Calculated properties

* SrZrO3 perovskite (2 N_O + 1 O vacancy per 8 f.u.), lowest arrangement found, stress-free, space group P1, pseudocubic axes a ≤ b ≤ c: r2SCAN+rVV10 (remark: not checked against measurements) a-axis length 4.097 Å, lattice constant b 4.109 Å, unit cell parameter c 4.127 Å, volume per f.u. 69.48 Å3, average bond angle at the anions bridging octahedra 156.7 °, largest deviation of α, β or γ from 90° 0.3 °
* gaseous HfCl2(NH3), name: amminedichlorohafnium: r2SCAN-D4//ωB97X-D3(BJ) (remark: not checked against measurements; this method's vertical and adiabatic electronic energies are in an impossible order, so at least one is poor) E(neutral) − E(anion) with both at the neutral equilibrium geometry 0.56 eV
* cubic ordered Ga0.75Al0.25P (space group P-43m), Mn_{Al} center, an ordered alloy: HSE06 hybrid DFT (remark: less sure for a partly filled d or f shell; this method missed its lab check) transition level ε(0/-) measured from the VBM 0.43 eV, transition level ε(0/-) measured down from the CBM 1.86 eV
* aqueous [Sc(SO4)(OH)(H2O)5] complex, pentagonal bipyramidal, singlet, ligand bound by 1 sulfuryl O; ligand, in any protonation state: sulfate: B3LYP-D4/C-PCM with no outer waters highest harmonic frequency 3839 1/cm
* H-Ge(100) surface (2×1, 1 H on each dimer atom), etch step (*Ge)2(*GeH)Ge• + CH2F2(g) → (*Ge)2(*GeH)GeF + CH2F(g) (the dangling bond taking F from CH2F2), 1.28 nm² cell: RPBE//r2SCAN+rVV10 (remark: r2SCAN+rVV10 missed its lab check on barriers; semilocal DFT tends to lower or remove radicals' barriers) activation energy from the adsorbed state 1.07 eV, transition-state energy relative to the separated reactants 1.22 eV, reverse barrier from the adsorbed products 0.64 eV, max(E_later − E_earlier) over all pairs of states on the reaction pathway, desorption included 1.22 eV
* amorphous multicomponent oxide with In, Ga and Zn cations in a mole ratio of 2:1:3, Zn atom (bonded to 4 O; to 5 O without the defect; 3.98 Å from the defect) at an O vacancy holding two H (charge 0; as two H on metals; the missing O was bonded to 1 Ga and 3 Zn; nearest metals Zn at 1.9 Å, Zn at 2.0 Å, Zn at 2.5 Å, Ga at 3.2 Å and Zn at 3.3 Å): r2SCAN meta-GGA (remark: such values missed their lab check; a learned potential made the glass) ⁶⁷Zn C_Q -18.9 MHz, quadrupole asymmetry parameter η 0.65
* C (space group Fd-3m), Al on C's site next to Sn on C's site, charge 0, spin 1/2, about Cs symmetry, nucleus: C with 3 C at 1.47 to 1.53 Å and 1 Al at 1.81 Å, 2.21 Å from the atom with the most spin: HSE06 hybrid DFT principal ¹³C hyperfine coupling constant of smallest magnitude 78.6 MHz, intermediate-magnitude principal value of the ¹³C hyperfine tensor 80.6 MHz, ¹³C hyperfine principal value Azz (largest in magnitude) 208 MHz, core contribution to A_iso(¹³C) -50.8 MHz
* tetragonal (P42/nmc) HfO2 with Sc on 12.5% of the cation sites and W on 6.25% of the cation sites, stress-free, one quasi-random Hf26Sc4W2O64 cell: DFT-LDA (remark: not checked against measurements; the tetragonal cell is distorted, and is tetragonal only on average) mean optical dielectric constant 5.31